Computed values

* HI adsorbed on Ru(0001) precovered with 1.3 cod per nm², 1.59 nm² cell, cod: 1,5-cyclooctadiene: r²SCAN+rVV10//rev-vdW-DF2 (remark: the same calculation in rev-vdW-DF2 missed its lab check on clean surfaces; an adsorbed state may be short-lived; the clean surface's cell may differ in width) E$_{ads}$ − E$_{ads}$(clean surface), positive if weaker 0.03 eV
* cubic Y2O3 in Ia-3, Sb on Y's site, charge -3, spin 1/2, on the Y site with 6 O at a mean 2.28 Å, about C2 symmetry, nucleus: Sb with 2 O at 2.15 to 2.16 Å, part of the defect and with the most spin: HSE (remark: this charge is never the stable one; the isotropic part lacks core polarization) antimony-121 hyperfine interaction tensor eigenvalue of least magnitude 380 MHz, ¹²¹Sb HFC tensor principal value (intermediate in magnitude) -834 MHz, largest-magnitude principal component of A(¹²¹Sb) -854 MHz
* bare NiAl(110), ordered monolayer of the phosphonic acid C6H7O3P (R-PO(OH)2 → RPO3H* + ½ H2, R = phenyl): rev-vdW-DF2 (remark: this kind of calculation missed its lab check) packing density with the lower energy per molecule (3.46 vs. 4.33) 3.46 molecules/nm²
* thermal ALD of Mo on Mo(110) using Mo(PhMe)2 followed by H$_{2}$, doses: 10 Pa for 2 s then 100 Pa for 10 s, with 5 s purges: a mean-field microkinetic model on RPBE//rev-vdW-DF2 (worse than guessing on published processes) (remark: this model missed its lab check; the model has no sink for the precursor's carbon, so any that stays limits growth; no growth of Mo, with solid Mo2C favoured; that may be false, as this functional puts deposition too far uphill) net growth per cycle (GPC) of Mo at 300 °C 0.00 atoms/nm²
* amorphous InGaZnO_x (In/Ga/Zn molar ratio 1/3/6), Ga atom (with a share of the trapped electrons; neighbours O at 1.90, 1.94 and 1.99 Å; nearest metal Zn at 2.47 Å; 1.79 Å from the defect) at an O vacancy holding one H (charge -1; as H on metal; the missing O was bonded to 1 Ga and 3 Zn; nearest metals Zn at 1.7 Å, Ga at 1.8 Å, Zn at 2.1 Å, Zn at 2.1 Å and Ga at 3.4 Å): HSE06 ΔSCF on r²SCAN geometries (remark: not checked against measurements; a learned potential made the glass; it may ionize in a larger cell; metals trap two of the electrons, and in HSE06 such forms are almost never as stable as charge +1; without the cell's charged background, about 0.2 eV higher per unit of positive charge) Ga 2p XPS binding energy shift vs. the mean over Ga atoms in the defect-free film -0.89 eV
* freestanding 1LG, one impact of a neutral 5 eV Cl atom, incident along the normal, aimed at a point 0.1 Å from the highest C atom, on a line that passes 0.10 Å from C at the top and 1.36 Å from C at the top, slab at 0 K, at the moment of the greatest force on the projectile: r²SCAN molecular dynamics (remark: one trajectory, not a mean) projectile force F$_{proj}$ 17.1 eV/Å, separation between the projectile and its nearest C neighbour 1.48 Å, instantaneous penetration depth of the projectile from the topmost host atom (negative above it) -1.56 Å, E$_{k}$(projectile) 1.25 eV
* α-Al2O3 in R-3c, Cl on O's site next to Y on Al's site, charge 0, spin 1/2, about C1 symmetry, nucleus: Al with 5 O at 1.78 to 2.03 Å and 1 Cl at 2.12 Å, 4.15 Å from the atom with the most spin: HSE (remark: this charge is never the stable one) quadrupole coupling constant C$_{Q}$(²⁷Al) -7.21 MHz, quadrupole asymmetry parameter 0.57, net unpaired spin inside the atomic Voronoi polyhedron 0.037 electrons, s-projected spin magnetization within the atom's PAW sphere 0.017 electrons, net p-electron spin within the atom's projector augmented-wave sphere 0.012 electrons, d-orbital spin population in the atom's PAW sphere 0.003 electrons
* Al–O bond cleavage in Al(OH)F(H$_{2}$O)-OAl(OH)$_{2}$(H$_{2}$O) (a cluster model of Al$_{2}$O$_{3}$) by H$_{2}$O$_{2}$ in aqueous solution with the reagent's O–O bond left intact, pathway with the entering group first bound to the metal, at 1 M etchant with 3 more explicit waters: LC-ωPBE-D3(BJ)/SMD//B3LYP-D4 (remark: this method missed its lab check; the change with temperature is unreliable; the metal has fewer neighbors than in many solids, so may react far more easily than its film; the metal may hold too few waters; ωB97M-V's barriers on metals are below measured ones; forms with a further bridge, which can be much lower, were left out) log10 of the per-bond transition state theory rate in s⁻¹ at 80 °C in 1 M etchant 5.3
* TiSi$_{2}$ in Fddd, No. 70, unsupported 1.24-nm-thick nanosheet with (010) faces, made, a < b < c, 18 atomic layers thick, both surfaces Si-terminated and cut 0.72 Å above the next Ti layer, ordered F adlayer of 4.9 atoms/nm² on the top surface, transport along [10$\bar{1}$] at 300 K: r²SCAN (remark: not checked against measurements) width-normalised ballistic conductance for a chemical potential shift of -0.2 eV 6.04 G₀/nm, width-normalised ballistic conductance for a chemical potential shift of -0.1 eV 5.90 G₀/nm, width-normalised ballistic conductance for a chemical potential shift of +0.1 eV 5.17 G₀/nm, width-normalised ballistic conductance for a chemical potential shift of +0.2 eV 4.74 G₀/nm
* clean AlN(10$\bar{1}$0), band of the C-H stretch of CH3 bonded to N (the 3rd highest in wavenumber of 6 such; one mode per cell) at the reacting site after the step Hf(NMe2)4 → Hf(NMe2)3* + NMe2*, slab model with a cell area of 0.9 nm²: rev-vdW-DF2 (remark: not checked against measurements; the product may have lower forms) integrated IR absorption intensity per cell, polarised along the surface normal 0.1 km/mol
* rutile TiO$_{2}$ in P4$_{2}$/mnm, No. 136, Pt$_{Ti}$ center, charge +2, spin 1, about C1 symmetry, nucleus: O with 1 Pt at 1.96 Å and 2 Ti at 1.97 to 1.99 Å, 2.52 Å from the atom with the most spin, mean of 2 alike: HSE ¹⁷O Fermi contact term -1.53 MHz, anisotropic ¹⁷O hyperfine coupling constant b (A∥ = a + 2b) -5.81 MHz, e²qQ/h for ¹⁷O -6.39 MHz, quadrupole asymmetry parameter 0.32, net unpaired spin inside the atomic Voronoi polyhedron 0.053 electrons, s-projected spin magnetization within the atom's PAW sphere 0.001 electrons
* amorphous InGaZnO_x (In/Ga/Zn molar ratio 3/1/1), In atom (bonded to 6 O; 3.09 Å from the defect) at an O vacancy with one H 3.4 Å away (charge -1; as H on metal; the missing O was bonded to 2 In, 1 Ga and 1 Zn; the metals nearest to the vacant site are In at 1.9 Å, In at 1.9 Å, In at 2.5 Å, Zn at 2.5 Å and Ga at 3.3 Å): HSE06 on r²SCAN geometries (remark: such values missed their lab check, which had only other elements; a learned potential made the glass; metals trap two of the electrons, and in HSE06 such forms are almost never as stable as charge +1) ¹¹⁵In quadrupolar coupling constant C_Q 293 MHz
* reaction Co(acac)2* → Co(CH3C(O)CHC(CH2)O)(acac)* + H* on Si-terminated CoSi2(111) precovered with 2.7 N(CH3)2 per nm², 1.49 nm² cell, acac: acetylacetonate: harmonic transition-state theory on r²SCAN+rVV10//rev-vdW-DF2 (remark: the same calculation in rev-vdW-DF2 missed its lab check on clean surfaces' barriers; may be too fast, as any rise to the separated fragments isn't counted; may be bound too weakly, as this method favours another spin) log10(k$_{1}$/s⁻¹), forward step, T = 200 °C 4.7, log10(k$_{1}$/s⁻¹), forward step, T = 300 °C 6.0, log10(k$_{1}$/s⁻¹), forward step, T = 400 °C 6.9, log10 of the unblocked reaction probability per gas-surface encounter at 300 °C (no blocking by the layer) -1.7
* Al2O3 on GaN(0001), O atom (bonded to 1 H at 0.97 Å and 2 Al at 1.81 to 1.89 Å; bonded to the added H; 3.1 Å into the amorphous Al2O3 from the interface at the Ga face (0001) of GaN) at an O vacancy with added H (charge +3; 2.7 Å into the amorphous Al2O3 from the interface at the Ga face (0001) of GaN) in a stack: r²SCAN ΔSCF on HSE06 geometries (remark: atoms' shifts narrowly missed their lab check; one small model of the interface; the glass has partly ordered; includes a wider rearrangement of the stack; atoms move off their sites; the passivant doesn't stay bonded at the defect) O 1s XPS peak shift toward higher binding energy from the average position inside the amorphous Al$_{2}$O$_{3}$ before the defect is introduced 3.26 eV
* gaseous TaF5(NCMe), name: (acetonitrile)pentafluorotantalum: binary-encounter-Bethe (BEB) theory on G0W0 levels//ωB97X-D3(BJ) (remark: not checked against measurements) total cross section for ionization by electron impact at 15 eV 0.198 Å², total cross section for ionization by electron impact at 20 eV 2.72 Å², total cross section for ionization by electron impact at 30 eV 7.66 Å², total cross section for ionization by electron impact at 50 eV 12.8 Å², total cross section for ionization by electron impact at 70 eV 14.9 Å², total cross section for ionization by electron impact at 100 eV 15.7 Å²
* hydroxylated α-cristobalite SiO$_{2}$(101) (single silanols, 4.9 OH/nm²), intact adsorbed SiMe2(OMe)2, 0.61 nm⁻² coverage: r²SCAN on r²SCAN+rVV10 geometries vacuum-level shift upon adsorption (vs. the adsorbate-free surface) -0.62 eV